* LuNi2Si2 [I4/mmm], +2% uniaxial strain along [100], other dimensions held: LDA average DOS within approximately ±0.2 eV of the Fermi level 0.594 states/eV per atom